First-principles data

cubic Al$_3$As$_4$In (#215), nitrogen-on-arsenic substitution, chemically ordered alloy by DFT-r2SCAN => distance from the N atom to its nearest neighbour, Al (charge -2) 1.86 Å, displacement of the N atom from the lattice site (charge -2) 0.57 Å